First-principles data

Al$_{2}$ZnIr$_{2}$FeZr$_{3}$ in Amm2 was studied in DFT (r2SCAN), where its average Bader charge of Zr equals 1.59 e, its average Bader charge of Fe equals -1.81 e, its average Bader charge of Ir equals -2.55 e, its average Bader charge of Zn equals -0.27 e and its average Bader charge of Al equals 1.20 e.

Within DFT (r2SCAN), SnPd$_{12}$Y$_{3}$ in P4/mmm is found to have an average Bader charge of Y of 1.73 e, an average Bader charge of Pd of -0.51 e and an average Bader charge of Sn of 0.88 e.

Within DFT (r2SCAN), Zn$_{2}$Pt$_{4}$Ni$_{3}$ in C2/m is found to have an average Bader charge of Ni of 0.30 e, an average Bader charge of Pt of -0.55 e and an average Bader charge of Zn of 0.64 e.

nickel diselenide in P$\bar{3}$m1 was studied in r2SCAN+rVV10, where its average Bader charge of Ni equals 0.48 e and its average Bader charge of Se equals -0.24 e.

Within DFT (r2SCAN), lithium rubidium sulphate in P2$_{1}$/c is found to have an average Bader charge of Rb of 0.90 e, an average Bader charge of Li of 0.91 e, an average Bader charge of S of 4.09 e and an average Bader charge of O of -1.47 e.

Within DFT (r2SCAN), IrHfGe in Pnma is found to have an average Bader charge of Hf of 1.73 e, an average Bader charge of Ir of -1.41 e and an average Bader charge of Ge of -0.32 e.

CoCu$_{6}$F$_{12}$ in P$\bar{1}$ was studied in r2SCAN+U, where its average Bader charge of Cu equals 1.23 e, its average Bader charge of Co equals 1.56 e and its average Bader charge of F equals -0.75 e.

Within DFT (r2SCAN), SnTi$_{2}$Hf in P4/mmm is found to have an average Bader charge of Hf of 0.38 e, an average Bader charge of Ti of 0.62 e and an average Bader charge of Sn of -1.62 e.

Mo$_{3}$TlCs$_{2}$F$_{12}$ in C2/m was studied in r2SCAN+U, where its average Bader charge of Cs equals 0.94 e, its average Bader charge of Tl equals 0.89 e, its average Bader charge of Mo equals 2.18 e and its average Bader charge of F equals -0.78 e.

Within DFT (r2SCAN), InAuScY in F$\bar{4}$3m is found to have an average Bader charge of Y of 1.64 e, an average Bader charge of Sc of 1.52 e, an average Bader charge of Au of -1.81 e and an average Bader charge of In of -1.35 e.

Within r2SCAN+rVV10, Sn2SeS3 in Pmn21 is found to have an average Bader charge of Sn of 1.61 e, an average Bader charge of Se of -0.67 e and an average Bader charge of S of -0.85 e.

Nb$_{3}$Ta$_{2}$C$_{4}$ in C2/m was studied in DFT (r2SCAN), where its average Bader charge of Ta equals 1.38 e, its average Bader charge of Nb equals 1.64 e and its average Bader charge of C equals -1.92 e.

Within r2SCAN+rVV10, Ca$_{2}$Fr$_{3}$At$_{2}$Br$_{5}$ in I4/mmm is found to have an average Bader charge of Fr of 0.84 e, an average Bader charge of Ca of 1.55 e, an average Bader charge of At of -0.77 e and an average Bader charge of Br of -0.81 e.

Within DFT (r2SCAN), Zn2Al in P-3m1 is found to have an average Bader charge of Zn of -0.21 e and an average Bader charge of Al of 0.42 e.

Within DFT (r2SCAN), LaBi2O4Cl in P4/mmm is found to have an average Bader charge of La of 2.18 e, an average Bader charge of Bi of 1.89 e, an average Bader charge of O of -1.30 e and an average Bader charge of Cl of -0.78 e.

Within r2SCAN+rVV10, C$_{30}$H$_{28}$S$_{2}$ in P$\bar{1}$ is found to have an average Bader charge of C of -0.05 e, an average Bader charge of H of 0.03 e and an average Bader charge of S of 0.32 e.